DFT results

Crystal	Space group	Functional	Volume per atom [A^3/atom]
RbKZn₂F₆	Fm3̄m	vdW-DF2	14.9
SrCaTi₂O₆	P4/mmm	DFT (PBEsol)	11.6